At the harmonic transition-state theory on optB88-vdW//rev-vdW-DF2 level, the reaction Ti(N(CH3)2)2Cl* + Al(CH3)3Cl* → Ti(N(CH3)2)2(CH3)Cl* + Al(CH3)2Cl* on Al-terminated γ-TiAl(110) (remark: the same calculation in rev-vdW-DF2 missed its lab check on barriers; a lower minimum lies just before the saddle; only an estimate, as no saddle converged) shows a log10(k_f/s⁻¹) at 200 °C, per site at unit coverages of -3.6, a log10(k_f/s⁻¹) at 300 °C, per site at unit coverages of -0.8 and a log10(k_f/s⁻¹) at 400 °C, per site at unit coverages of 1.1.
At the harmonic transition-state theory on optB88-vdW//rev-vdW-DF2 level, CH3C(C)OH* → CH2C(C)OH* + H* on Cu(111) (remark: the same calculation in rev-vdW-DF2 missed its lab check on barriers) shows a log10 k_f(200 °C) in s⁻¹ of -4.4, a log10 k_f(300 °C) in s⁻¹ of -1.4, a log10 k_f(400 °C) in s⁻¹ of 0.7 and a log10 of the backward rate constant in site⁻¹ s⁻¹ at 300 °C and unit coverages of 7.1.